DFT results

Calculations on Mn₂SeS in R3̄m (element: Mn) with PBEsol+U+V (U and V by linear response) yield a maximum local magnetic moment (PBEsol+U+V) of 4.43 μB.
Calculations on iron selenide (FeSe) in P4/nmm (element: Fe) with PBEsol+U+V (U and V by linear response) yield a maximum local magnetic moment (PBEsol+U+V) of 3.34 μB.
Calculations on Mg₂MnSbN in P4/mmm (element: Mn) with PBEsol+U+V (U and V by linear response) yield a maximum local magnetic moment (PBEsol+U+V) of 4.00 μB.